Computed values

Cr2Mn3Al [P4/mmm, No. 123]
functional: HSE06 hybrid DFT
remark: without LO-TO splitting
highest zone-center phonon frequency: 442 cm-1